| Crystal | Space group | Theory | Cell volume per atom [Å^3/atom] |
|---|---|---|---|
| cesium potassium indium bromide CsK$_{2}$In$_{3}$Br$_{6}$ | C2/m | r²SCAN+rVV10 | 33.6 |